At the DFT-r2SCAN level, Fe2NbSc (Fm-3m) shows a maximum spin moment within an atomic sphere of 1.78 μB.

According to DFT-r2SCAN, NiLaGe2 (Cmcm) has a mean Bader basin volume V_Bader of La of 21.6 Å3, a mean Bader basin volume V_Bader of Ni of 14.5 Å3 and a mean Bader basin volume V_Bader of Ge of 20.6 Å3.

At the r2SCAN shifted to the HSE06 gap level, IrLiCs3O4 (C2/c) shows a refractive index in the long-wavelength limit of 1.95, a high-frequency dielectric constant ε∞ of 3.81, a RI at 589 nm of 2.03, a Δn (long-wavelength limit) of 0.118, a birefringence at 589 nm of 0.160 and an energy at which direct absorption first reaches 1 per micrometre of 2.57 eV.

According to r2SCAN+rVV10, YErTl2Se4 (P2/m) has a NN Er–Se separation of 2.84 Å, a NN Y–Se separation of 2.86 Å and a NN Tl–Se separation of 3.28 Å.